First-principles data

- marcasite FeS2 in Pnnm, (101) surface, ending in S over Fe, from the bulk band edges: hybrid DFT (HSE06) electron affinity 3.4 eV
- VOCl in Pmmn, (001) facet, terminated by Cl over V, from the bulk band edges: hybrid DFT (HSE06) electron affinity 4.4 eV